F-passivated 2×1 Si(100) surface with each dimer atom capped by a single F, one impact of a neutral 25 eV Ar atom, incident along the normal, aimed at a point 0.1 Å from the highest atom, which is F, on a line that passes 0.11 Å from F 1.5 Å above the top and 0.60 Å from Si at the top, slab at 0 K
functional: r2SCAN+rVV10 on r2SCAN geometries
remark: not checked against measurements; one trajectory, not a mean
lasting energy change (of the relaxed slab and whatever left it, at rest, over the untouched slab and the free projectile): 3.07 eV